Calculated properties

With GLLB-SC, we obtain for a two-dimensional (2D) nanosheet of Ge1 P1 (-1% in-plane biaxial strain) a conduction-band effective mass of 0.28 m₀.

Calculations on monoclinic Br3 Cs1 I3 Rb1 Ti1 [C2] with rSCAN (remark: doubtful) yield a conduction-band effective mass of 1.54 m₀.

Calculations on B12GeC2 [Cm] (-2.4% uniaxial strain along [001]) with GLLB-SC yield a conduction-band effective mass of 0.45 m₀.

With DFT (r2SCAN), we obtain for monoclinic scandium indium aluminum nitride (Sc2In3AlN6) [Pm] (-1% uniaxial strain parallel to [100]) a conduction-band effective mass of 0.45 m₀.

Calculations on triclinic cadmium zinc platinum fluoride (CdZnPt2F12) [P-1] ((001) plane strained biaxially by -4.5%) with GLLB-SC (remark: doubtful) yield a conduction-band effective mass of 2.89 m₀.

Calculations on hexagonal magnesium gallium oxide (Mg4Ga2O7) [P6_3/mmc] with r2SCAN+rVV10 yield a conduction-band effective mass of 0.31 m₀.

Calculations on tetragonal cadmium zinc sulfide (CdZnS2) [P-4m2] (pressure: 1.5 GPa) with DFT (PBE) yield a conduction-band effective mass of 0.16 m₀.

With DFT (r2SCAN), we obtain for a two-dimensional (2D) nanosheet of Bi3 Sb1 Te6 a conduction-band effective mass of 0.11 m₀.